{"compound": "the gas-phase reaction Si(OEt)4 + H2O → Si(OH)(OEt)3 + EtOH", "method": "PBE0-D3(BJ)", "remark": "not checked against measurements", "reaction enthalpy at 298 K [kJ/mol]": 5.4, "reaction entropy at 298 K and 1 bar [J/(mol K)]": 42}
{"compound": "gas-phase reaction CpH → Cp + H", "method": "optB88-vdW//PBE0-D3(BJ)", "reaction enthalpy at 298 K [kJ/mol]": 337.3}
{"compound": "the gas-phase reaction Ta(CH3O)5 → TaH(CH3O)4 + HCHO", "method": "PBE0-D3(BJ)", "remark": "not checked against measurements", "reaction enthalpy at 298 K [kJ/mol]": 219.2, "reaction entropy at 298 K and 1 bar [J/(mol K)]": 156}
{"compound": "gas-phase reaction Ru(cymene) + Si(OH)4 → RuH(OSi(OH)3)(cymene)", "system": "second reactant: a molecular model of a silanol, in a model with no Si-H; surface modeled: silica; cymene: p-cymene", "method": "r2SCAN-D4//ωB97X-D3(BJ) (ωB97X-V for some structures)", "remark": "not checked against measurements", "reaction enthalpy at 298 K [kJ/mol]": -210.3}
{"compound": "gas-phase reaction Sb(NEt2)3 + H2O → Sb(NEt2)2(OH) + HNEt2", "method": "ωB97M(2)//PBE0-D3(BJ)", "remark": "not checked against measurements", "reaction enthalpy at 298 K [kJ/mol]": -28.5}
{"compound": "gas-phase reaction GeH3(NiPr2) → GeH2 + HNiPr2", "method": "r2SCAN-D4//PBE0-D3(BJ)", "remark": "not checked against measurements", "reaction enthalpy at 298 K [kJ/mol]": 148.0}
{"compound": "gas-phase reaction Zr(N(CH3)2)4 + HOSiH2OSiH2OH → Zr(OSiH2OSiH2OH)(N(CH3)2)3 + HN(CH3)2", "system": "second reactant: a molecular model of a pair of neighbouring silanols; surface modeled: silica", "method": "ωB97M-V//ωB97X-D3(BJ)", "remark": "not checked against measurements; a species has a lower, rearranged form", "reaction enthalpy at 298 K [kJ/mol]": -118.8, "Gibbs energy of reaction at 100 °C and 1 bar [kJ/mol]": -108.2, "Gibbs energy of reaction at 200 °C and 1 bar [kJ/mol]": -105.4, "Gibbs energy of reaction at 300 °C and 1 bar [kJ/mol]": -102.5, "Gibbs energy of reaction at 400 °C and 1 bar [kJ/mol]": -99.4}
{"compound": "the gas-phase reaction vtms → CH3CHCH2 + Si(CH3)2", "system": "vtms: vinyltrimethylsilane, SiC5H12", "method": "optB88-vdW//PBE0-D3(BJ)", "remark": "not checked against measurements", "reaction enthalpy at 298 K [kJ/mol]": 247.3}
{"compound": "gas-phase reaction InMe2Cl + HF → InMeFCl + CH4", "method": "PBE0-D3(BJ)", "remark": "not checked against measurements", "reaction enthalpy at 298 K [kJ/mol]": -76.3, "reaction entropy at 298 K and 1 bar [J/(mol K)]": 0}
{"compound": "gas-phase reaction MeCpH → MeCp + H", "system": "MeCpH: 1-methylcyclopentadiene", "method": "PBE0-D3(BJ)", "reaction enthalpy at 298 K [kJ/mol]": 322.9, "reaction entropy at 298 K and 1 bar [J/(mol K)]": 123}
{"compound": "gas-phase reaction Hf(OEt)4 → Hf(OH)(OEt)3 + C2H4", "method": "ωB97M-V//PBE0-D3(BJ)", "remark": "not checked against measurements", "reaction enthalpy at 298 K [kJ/mol]": 60.5, "Gibbs energy of reaction at 298 K and 1 bar [kJ/mol]": 16, "Gibbs energy of reaction at 500 K and 1 bar [kJ/mol]": -18, "Gibbs energy of reaction at 700 K and 1 bar [kJ/mol]": -52}
{"compound": "gas-phase reaction GaMe2Cl + H2O → GaMe2(OH) + HCl", "method": "ωB97M(2)//PBE0-D3(BJ)", "remark": "not checked against measurements", "reaction enthalpy at 298 K [kJ/mol]": 61.9}
{"compound": "the gas-phase abstraction TiF4 + SiH3 → TiF3 + SiH3F", "method": "ωB97M-V//ωB97X-D3(BJ)", "remark": "this method missed its lab check on transition metals' reaction enthalpies", "reaction enthalpy at 298 K [kJ/mol]": -95.1, "Gibbs energy of reaction at 100 °C and 1 bar [kJ/mol]": -101.1, "Gibbs energy of reaction at 200 °C and 1 bar [kJ/mol]": -102.3, "Gibbs energy of reaction at 300 °C and 1 bar [kJ/mol]": -103.3, "Gibbs energy of reaction at 400 °C and 1 bar [kJ/mol]": -104.2}
{"compound": "the gas-phase reaction SiCl3(CH2CH2CH3) + Si(OH)(NH2)3 → Si(NH2)3(OSiCl2(CH2CH2CH3)) + HCl", "system": "second reactant: a molecular model of a silanol on nitride; surface modeled: silicon nitride", "method": "PW6B95-D3(BJ)//ωB97X-D3(BJ)", "remark": "not checked against measurements", "reaction enthalpy at 298 K [kJ/mol]": -42.4}
{"compound": "the gas-phase reaction Al(CH3CH(CH2)CH3)2(dmap) → Al(CH3NCH2CH(CH3)O)(CH3CH(CH2)CH3)2 + CH3", "system": "dmap: 1-dimethylamino-2-propoxide", "method": "r2SCAN+rVV10//PBE0-D3(BJ)", "remark": "not checked against measurements", "reaction enthalpy at 298 K [kJ/mol]": 275.7}
{"compound": "gas-phase reaction AsH2(tBu) → AsH + isobutane", "method": "CCSD(T)//PBE0-D3(BJ)", "remark": "not checked against measurements", "reaction enthalpy at 298 K [kJ/mol]": 126.6}
{"compound": "gas-phase reaction Al(CH3)3 + SiH(OSiH3)3 → Al(Si(OSiH3)3)(CH3)2 + CH4", "system": "second reactant: a molecular model of a hydride; surface modeled: silica", "method": "r2SCAN-D4//ωB97X-D3(BJ)", "remark": "not checked against measurements; the new group bends back onto the metal, which a surface may not allow", "reaction enthalpy at 298 K [kJ/mol]": 4.1}
{"compound": "gas-phase reaction GaEt3 + NH3 → GaEt2(NH2) + C2H6", "method": "CCSD(T)//PBE0-D3(BJ)", "remark": "not checked against measurements", "reaction enthalpy at 298 K [kJ/mol]": -72.3}
{"compound": "gas-phase reaction In(NEtMe)3 + HF → InF(NEtMe)2 + HNEtMe", "method": "ωB97M-V//PBE0-D3(BJ)", "remark": "not checked against measurements", "reaction enthalpy at 298 K [kJ/mol]": -70.0, "Gibbs energy of reaction at 298 K and 1 bar [kJ/mol]": -85, "Gibbs energy of reaction at 500 K and 1 bar [kJ/mol]": -95, "Gibbs energy of reaction at 700 K and 1 bar [kJ/mol]": -105}
{"compound": "Ga(CH3)3 + HI → Ga(CH3)2I + CH4 (gas-phase protonolysis)", "method": "ωB97M-V//ωB97X-D3(BJ)", "reaction enthalpy at 298 K [kJ/mol]": -157.1, "Gibbs energy of reaction at 100 °C and 1 bar [kJ/mol]": -154.2, "Gibbs energy of reaction at 200 °C and 1 bar [kJ/mol]": -153.5, "Gibbs energy of reaction at 300 °C and 1 bar [kJ/mol]": -152.5, "Gibbs energy of reaction at 400 °C and 1 bar [kJ/mol]": -151.5}
{"compound": "RuOF4 + CH3 → RuOF3 + CH3F (abstraction, gas phase)", "method": "PBE0-D3(BJ)//ωB97X-D3(BJ)", "remark": "the same calculation in ωB97M-V missed its lab check on transition metals' reaction enthalpies", "reaction enthalpy at 298 K [kJ/mol]": -177.6}
{"compound": "gas-phase reaction MoCl4(NCMe)2 + NH3 → MoCl3(NH2)(NCMe)2 + HCl", "system": "NCMe: acetonitrile", "method": "r2SCAN-D4//PBE0-D3(BJ)", "remark": "not checked against measurements", "reaction enthalpy at 298 K [kJ/mol]": 48.0}
{"compound": "gas-phase reaction SnMe3(OMe) → SnHMe3 + HCHO", "method": "PBE0-D3(BJ)", "remark": "not checked against measurements", "reaction enthalpy at 298 K [kJ/mol]": 123.1, "reaction entropy at 298 K and 1 bar [J/(mol K)]": 138}
{"compound": "the gas-phase reaction Al(EtCp)Cl2 → Al(cyclo[C(CH2)CHCHCHCH])Cl2 + CH3", "method": "optB88-vdW//PBE0-D3(BJ)", "remark": "not checked against measurements", "reaction enthalpy at 298 K [kJ/mol]": 297.9}